Within HSE06+D3(BJ), a V_O–H complex near the a-HfO2/1L-WS2 interface (at a depth of 1.1 Å in amorphous HfO2 from interface 1) (remark: one site in one model; one charge is only metastable; the passivant doesn't stay bonded at the defect; includes a wider rearrangement of the stack; this method missed its lab check) is found to have a CTL (+3/+2) referenced to the VBM of single-layer WS2 of 3.84 eV.